Relaxed structures from a DFT study of atomic N adsorbed on bare Ag(111)

They can include metastable forms and reference structures, such as a clean host or a free molecule. Learned potentials proposed many of the starting structures, and made any amorphous part.

A slab (Ag64N), relaxed in rev-vdW-DF2 with the first 32 atoms held:
65
Lattice="11.6167 0 0 -5.8084 10.0604 0 0 0 24.18" pbc="T T F"
Ag 0 1.676 5.037
Ag 2.905 1.676 5.037
Ag 5.808 1.676 5.037
Ag 8.713 1.676 5.037
Ag -1.452 4.192 5.037
Ag 1.452 4.192 5.037
Ag 4.356 4.192 5.037
Ag 7.26 4.192 5.037
Ag -2.905 6.707 5.037
Ag 0 6.707 5.037
Ag 2.905 6.707 5.037
Ag 5.808 6.707 5.037
Ag -4.356 9.222 5.037
Ag -1.452 9.222 5.037
Ag 1.452 9.222 5.037
Ag 4.356 9.222 5.037
Ag 1.452 0.838 7.409
Ag 4.356 0.838 7.409
Ag 7.26 0.838 7.409
Ag 10.165 0.838 7.409
Ag 0 3.354 7.409
Ag 2.905 3.354 7.409
Ag 5.808 3.354 7.409
Ag 8.713 3.354 7.409
Ag -1.452 5.869 7.409
Ag 1.452 5.869 7.409
Ag 4.356 5.869 7.409
Ag 7.26 5.869 7.409
Ag -2.905 8.383 7.409
Ag 0 8.383 7.409
Ag 2.905 8.383 7.409
Ag 5.808 8.383 7.409
Ag 11.591 0.018 9.743
Ag 1.423 2.528 9.743
Ag 10.144 2.527 9.742
Ag 2.896 0.005 9.777
Ag 5.789 0.004 9.784
Ag 8.684 0.015 9.772
Ag 4.339 2.525 9.758
Ag 7.24 2.525 9.761
Ag -0.027 5.048 9.772
Ag 2.877 5.045 9.756
Ag 5.788 5.043 9.757
Ag 8.694 5.044 9.761
Ag -1.465 7.56 9.784
Ag 1.422 7.563 9.775
Ag 4.33 7.561 9.757
Ag 7.244 7.556 9.758
Ag -0.029 1.693 12.123
Ag 2.857 1.712 12.107
Ag 5.781 1.728 12.112
Ag 8.7 1.714 12.107
Ag -1.49 4.185 12.107
Ag 1.426 4.187 12.107
Ag 4.325 4.211 12.121
Ag 7.231 4.209 12.115
Ag -2.963 6.705 12.112
Ag 2.892 6.714 12.098
Ag 5.777 6.725 12.121
Ag -4.411 9.246 12.107
Ag 4.348 9.248 12.107
Ag -0.042 6.621 12.173
Ag -1.56 9.285 12.183
Ag 1.506 9.302 12.173
N -0.019 8.395 13.248

A slab (Ag64N), relaxed in vdW-DF2 with the first 32 atoms held:
65
Lattice="12.2405 0 0 -6.1203 10.6006 0 0 0 25.4784" pbc="T T F"
Ag 0 1.767 5.308
Ag 3.061 1.767 5.308
Ag 6.12 1.767 5.308
Ag 9.181 1.767 5.308
Ag -1.53 4.417 5.308
Ag 1.53 4.417 5.308
Ag 4.59 4.417 5.308
Ag 7.65 4.417 5.308
Ag -3.061 7.067 5.308
Ag 0 7.067 5.308
Ag 3.061 7.067 5.308
Ag 6.12 7.067 5.308
Ag -4.59 9.717 5.308
Ag -1.53 9.717 5.308
Ag 1.53 9.717 5.308
Ag 4.59 9.717 5.308
Ag 1.53 0.883 7.807
Ag 4.59 0.883 7.807
Ag 7.65 0.883 7.807
Ag 10.71 0.883 7.807
Ag 0 3.534 7.807
Ag 3.061 3.534 7.807
Ag 6.12 3.534 7.807
Ag 9.181 3.534 7.807
Ag -1.53 6.184 7.807
Ag 1.53 6.184 7.807
Ag 4.59 6.184 7.807
Ag 7.65 6.184 7.807
Ag -3.061 8.834 7.807
Ag 0 8.834 7.807
Ag 3.061 8.834 7.807
Ag 6.12 8.834 7.807
Ag 9.162 0.006 10.307
Ag 12.224 0.014 10.258
Ag 1.51 2.657 10.258
Ag 4.587 2.653 10.276
Ag 7.646 2.654 10.283
Ag 10.703 2.655 10.264
Ag -0.014 5.313 10.307
Ag 3.045 5.307 10.275
Ag 6.115 5.303 10.274
Ag 9.175 5.303 10.283
Ag -1.53 7.957 10.313
Ag 1.511 7.961 10.306
Ag 4.577 7.961 10.275
Ag 7.646 7.952 10.276
Ag -3.05 10.595 10.313
Ag -0.005 10.597 10.313
Ag 3.093 7.048 12.74
Ag -0.007 1.771 12.795
Ag 3.023 1.8 12.771
Ag 6.111 1.84 12.759
Ag 9.194 1.801 12.773
Ag -1.553 4.388 12.773
Ag 1.527 4.391 12.777
Ag 4.575 4.427 12.792
Ag 7.637 4.425 12.778
Ag -3.128 7.039 12.759
Ag 6.104 7.076 12.792
Ag -4.637 9.733 12.771
Ag 4.612 9.733 12.777
Ag -0.035 6.912 12.86
Ag -1.664 9.795 12.862
Ag 1.647 9.826 12.859
N 0.004 8.832 13.801

A slab (Ag64N), relaxed in RPBE with the first 32 atoms held:
65
Lattice="11.9096 0 0 -5.9548 10.314 0 0 0 24.7896" pbc="T T F"
Ag 0 1.719 5.165
Ag 2.978 1.719 5.165
Ag 5.955 1.719 5.165
Ag 8.932 1.719 5.165
Ag -1.488 4.298 5.165
Ag 1.488 4.298 5.165
Ag 4.466 4.298 5.165
Ag 7.443 4.298 5.165
Ag -2.978 6.876 5.165
Ag 0 6.876 5.165
Ag 2.978 6.876 5.165
Ag 5.955 6.876 5.165
Ag -4.466 9.454 5.165
Ag -1.488 9.454 5.165
Ag 1.488 9.454 5.165
Ag 4.466 9.454 5.165
Ag 1.488 0.859 7.596
Ag 4.466 0.859 7.596
Ag 7.443 0.859 7.596
Ag 10.421 0.859 7.596
Ag 0 3.439 7.596
Ag 2.978 3.439 7.596
Ag 5.955 3.439 7.596
Ag 8.932 3.439 7.596
Ag -1.488 6.017 7.596
Ag 1.488 6.017 7.596
Ag 4.466 6.017 7.596
Ag 7.443 6.017 7.596
Ag -2.978 8.595 7.596
Ag 0 8.595 7.596
Ag 2.978 8.595 7.596
Ag 5.955 8.595 7.596
Ag 2.976 0.001 10.027
Ag 5.936 0.005 10.024
Ag 8.899 0.013 10.021
Ag 11.883 0.019 9.981
Ag 1.459 2.592 9.981
Ag 4.45 2.588 9.997
Ag 7.424 2.588 10.002
Ag 10.4 2.591 9.982
Ag -0.028 5.18 10.022
Ag 2.95 5.172 9.996
Ag 5.935 5.168 9.995
Ag 8.914 5.17 10.002
Ag -1.502 7.749 10.024
Ag 7.428 7.745 9.997
Ag 1.46 7.752 10.014
Ag 4.44 7.752 9.996
Ag -0.027 1.735 12.418
Ag 2.93 1.752 12.399
Ag 5.929 1.781 12.405
Ag 8.92 1.752 12.402
Ag -1.524 4.292 12.402
Ag 1.46 4.294 12.402
Ag 4.435 4.315 12.416
Ag 7.416 4.313 12.411
Ag -3.044 6.868 12.405
Ag 2.975 6.877 12.39
Ag 5.924 6.894 12.416
Ag -4.518 9.479 12.399
Ag 4.455 9.481 12.402
Ag -0.043 6.798 12.489
Ag -1.587 9.512 12.498
Ag 1.535 9.531 12.489
N -0.017 8.605 13.556

The free adsorbate (N2), relaxed in rev-vdW-DF2:
2
N2
N 0.549 -0.022 -0.015
N -0.549 0.022 0.015

The free adsorbate (N2), relaxed in vdW-DF2:
2
N2
N 0.549 -0.022 -0.015
N -0.549 0.022 0.015

The free adsorbate (N2), relaxed in RPBE:
2
N2
N 0.552 -0.022 -0.015
N -0.552 0.022 0.015
